r²SCAN-D4//ωB97X-D3(BJ) gives the reaction TaF₅(OH₂)(g) → TaF₅(g) + H₂O(g) (remark: not checked against measurements) a bond dissociation energy at 0 K of 0.89 eV.
CCSD(T)//ωB97X-D3(BJ) predicts that gaseous CoF2(OH) (name: difluoro(hydroxo)cobalt) (remark: not checked against measurements; a ground state's spin is unsure) has an adiabatic ionization energy of 11.70 eV.
HSE06-D3(BJ)//r²SCAN+rVV10 predicts that the reaction O-WCl4* + SiH4 → O-WHCl3* + SiH3Cl (ligand swap with a co-reactant; following O-H* + WCl5 → O-WCl4* + HCl; the grafted W is bonded to one O and one OH of the surface) on SiO₂(101) surface (α-cristobalite) bearing 4.9 OH/nm² as single silanols (1.63 nm² supercell) (remark: not checked against measurements) has an activation barrier (from the adsorbed state) of 0.74 eV, a transition-state energy (relative to the separated reactants) of 0.37 eV, a reverse barrier (from the adsorbed products) of 0.70 eV and an overall barrier (largest rise from any state to a later one, desorption included) of 0.74 eV.
r²SCAN + SOC predicts that D024 HfPt₃ (r2SCAN-relaxed structure) has a ballistic conductance per area (across the (0001) plane) of 0.116 ×10¹⁵ S/m², a ballistic conductance per area (across the (10-10) plane) of 0.0703 ×10¹⁵ S/m², a ballistic conductance per area (across the (11-20) plane) of 0.0714 ×10¹⁵ S/m² and a ballistic conductance per area (across the (10-11) plane) of 0.0833 ×10¹⁵ S/m².